Computed values

TaNbVW in F-43m / DFT-r2SCAN / nearest neighbours (Nb–V) 2.78 Å / nearest neighbours (Ta–V) 2.78 Å / nearest neighbours (Ta–W) 2.78 Å
TaInSe2 in No. 187 / DFT-r2SCAN / electrons per atom (filled shells, In 5s) 1.5 / band centre from the Fermi level (filled shells, In 5s) -4.32 eV / electrons per atom (filled shells, In 5p) 1.4 / electrons per atom (filled shells, Ta 5d) 4.0 / band centre from the Fermi level (filled shells, Ta 5d) -2.79 eV / electrons per atom (filled shells, Se 4p) 4.4
NiZr2As in No. 11 / DFT-r2SCAN / unscreened plasma energy of free electrons 2.97 eV / least unscreened plasma energy over polarisations 1.90 eV / lowest plasmon 17.71 eV / sunlight absorbed by an opaque piece 49 % / daylight through a 10 nm film 32 % / width of hyperbolic range 0.00 eV
C18H8N4Se2Te2 in No. 2 / r2SCAN+rVV10 / electrons per atom (filled shells, Te 5s) 1.7 / band centre from the Fermi level (filled shells, Te 5s) -11.17 eV / electrons per atom (filled shells, Te 5p) 3.4 / band centre from the Fermi level (filled shells, Te 5p) -3.69 eV / electrons per atom (filled shells, Se 4p) 3.7 / band centre from the Fermi level (filled shells, Se 4p) -4.35 eV
half-Heusler RhHfAs / DFT-r2SCAN / shear modulus 61.4 GPa / Young's modulus 164 GPa / Poisson ratio 0.33 / density 10.7 g/cm³ / hydrostatic bulk modulus 165 GPa / universal anisotropy index 0.31
MnCdKBr5 in No. 15 / r2SCAN+U+rVV10 shifted to the HSE06 gap / refractive index at 589 nm (nearly perpendicular to the bc plane) 1.86 / refractive index at 589 nm (along b) 1.88 / refractive index at 589 nm (at 8° from c) 1.91
Cu3Bi4SrO12 in No. 204 / DFT-r2SCAN / calculated band gap with spin-orbit coupling 0.00 eV
LiKI2 in No. 63 / r2SCAN+rVV10 / volume 36 Å³ per atom
YBaNaBr6 in No. 163 / r2SCAN+rVV10 shifted to the HSE06 gap / refractive index at 589 nm (across c) 1.80 / refractive index at 589 nm (along c) 1.79
Sn2Co2Ba in No. 15 / DFT-r2SCAN / sizes of spin moments (with spin-orbit coupling, Co) 1.64 μB
ZrTaZn4 in F-43m / DFT-r2SCAN / permittivity at 633 nm (ε1) -1.5 / permittivity at 633 nm (ε2) 18
Mo2V5 in No. 12 / DFT-r2SCAN / interband ε2 (0.5 eV) 147 / interband ε2 (0.75 eV) 61 / interband ε2 (1 eV) 38 / interband ε2 (1.25 eV) 30 / interband ε2 (1.5 eV) 29 / interband ε2 (2 eV) 28
MnF6 in No. 2 / r2SCAN+U+rVV10 / mean electron mass 5.80 electron masses
ErPr2Cs3Te6 in No. 12 / r2SCAN+rVV10 / mean electron mass 0.48 electron masses
ScCe2Cs3S6 in No. 12 / r2SCAN+rVV10 / net moment 0.2 μB per atom
NiTi4Sb2 in No. 140 / DFT-r2SCAN / log moment slope with log volume 1.67 / hydrostatic bulk modulus 95.4 GPa
Ru2NiLa4 in No. 43 / DFT-r2SCAN / states at the Fermi level per eV per atom of its element (La 5d) 0.60 / states at the Fermi level per eV per atom of its element (La 4f) 0.058 / states at the Fermi level per eV per atom of its element (Ni 3d) 0.23 / states at the Fermi level per eV per atom of its element (Ru 4d) 0.41
NaAlSn2F8 in P-1 / r2SCAN shifted to the HSE06 gap / refractive index at long wavelengths 1.60 / electronic permittivity 2.57 / refractive index at 589 nm 1.63 / birefringence at long wavelengths 0.055 / birefringence at 589 nm 0.067 / Abbe number 31
SrLaCoFeO6 in Cm / r2SCAN+U / hole mass (at 17° from c) 0.43 m_e / hole mass (at 17° from the normal to the bc plane) 0.47 m_e / hole mass (along b) 0.50 m_e
MgLiNaSe2 in No. 156 / DFT-r2SCAN / electrons per atom (filled shells, Se 4p) 5.4 / band centre from the valence band top (filled shells, Se 4p) -1.49 eV
ZnCu2Ni9 in No. 123 / DFT-r2SCAN / mean Bader charge (Ni) -0.05 e / mean Bader charge (Cu) 0.05 e / mean Bader charge (Zn) 0.32 e
In5Ga2 in P4/mbm / DFT-r2SCAN / width of hyperbolic range 0.00 eV / mean interband ε2 from 800 to 2500 nm 96
Ba3Al2UO8 in P-3m1 / r2SCAN+U / electron mass (in the ab plane) 30 m_e
BaSrGa2Ge2 in P63/mmc / DFT-r2SCAN / bulk modulus 48 GPa
Zn2Ag2Sr3 in No. 12 / DFT-r2SCAN / mean Bader basin volume (Sr) 23.0 Å³ / mean Bader basin volume (Ag) 40.0 Å³ / mean Bader basin volume (Zn) 28.0 Å³
Cu4PtPd3 in No. 123 / DFT-r2SCAN / colour CIELAB (L*) 81 / colour CIELAB (a*) 3 / colour CIELAB (b*) 3 / colour CIELAB (C*) 4
Cm2TeS2 in P-3m1 / r2SCAN+rVV10 / nearest neighbours (Cm–S) 2.74 Å / nearest neighbours (Cm–Te) 3.33 Å
IrRhHf in No. 194 / DFT-r2SCAN / states at the Fermi level per eV per atom of its element (Hf 5d) 0.33 / states at the Fermi level per eV per atom of its element (Rh 4d) 0.50 / states at the Fermi level per eV per atom of its element (Ir 5d) 0.57
Cu5Pt6Rh in No. 71 / DFT-r2SCAN / resistivity times mean free path along worst axis 15.1 ×10⁻¹⁶ Ω m²
Ga2PtIrLa in No. 129 / DFT-r2SCAN / colour CIELAB (L*) 78 / colour CIELAB (a*) 2 / colour CIELAB (b*) 3 / colour CIELAB (C*) 3
Mg2IrAg in P4/mmm / DFT-r2SCAN / colour CIELAB (L*) 83 / colour CIELAB (a*) 1 / colour CIELAB (b*) 12 / colour CIELAB (C*) 12
iron(II) orthosilicate (Fe2SiO4) in No. 62 / r2SCAN+U / distance to the next valence band of its spin 0.00 eV